Computed values

With r2SCAN, we obtain for V₂W₆Sn (#71) a mean nearest-neighbour (NN) distance of tungsten for a coordination number of 2 of 2.631 angstrom.